crystal; case; method; result
aluminium nitride; oxygen-for-nitrogen substitution paired with a nitrogen vacancy defect, charge -1, spin 1/2, about Cs symmetry, nucleus: Al with 3 N at 1.92 to 1.93 Å and 1 Al at 2.61 Å, 2.61 Å from the atom with the most spin; hybrid DFT (HSE06); "quadrupole coupling eQVzz/h of ²⁷Al -7.28 MHz; field-gradient asymmetry η 0.12; net spin on the atom (in its Voronoi cell) 0.037 electrons; net s spin on the atom (in its PAW sphere) -0.004 electrons; net p spin on the atom (in its PAW sphere) -0.001 electrons; net d spin on the atom (in its PAW sphere) 0.005 electrons"
corundum (aluminum(III) oxide); indium-for-aluminum substitution, charge +1, spin 1/2, about C1 symmetry, nucleus: Al with 6 O at 1.82 to 2.00 Å, 1.86 Å from the atom with the most spin; r2SCAN on HSE06 geometries; "quadrupole coupling eQVzz/h of ²⁷Al -3.00 MHz; net spin on the atom (in its Voronoi cell) -0.007 electrons"